First-principles data

Formula & Symmetry & Case & Functional & Remark & Equilibrium activation energy of diffusion by vacancies, from its most stable site [eV] \\
\hline
W & Pm$\bar{3}$n & potassium impurity atoms dissolved & optB86b-vdW on r2SCAN geometries & the same calculation in r2SCAN missed its lab check on differences between solutes & 5.20 \\
Ta & Im$\bar{3}$m & iridium impurity atoms dissolved & PBEsol on r2SCAN geometries & the same calculation in r2SCAN missed its lab check on differences between solutes & 5.02 \\
Zr & P63/mmc & dissolved Os & r²SCAN & this method missed its lab check on differences between solutes & 3.12 \\